We ran PBEsol ΔSCF on r²SCAN+rVV10 geometries on a surface Hf atom (bonded to 5 F and 2 O, and to O of the adsorbate; 1.2 Å below the adsorbate-free surface's top heavy atom) beside adsorbed atomic O on fluorinated monoclinic HfO2(-111), with 18.3 F per nm² (coverage 0.76 per nm²) (remark: its lab check passed, but had no case like this; the surface is metastable, as it has a lower form; its calibration, in a metal, may not carry over; a bond of the surface opens; less sure for a transition metal in a compound) and found that its core-level Hf 4f7/2 binding energy (from the vacuum level of the adsorbate-free surface, calibrated to one measured line) is 24.76 eV.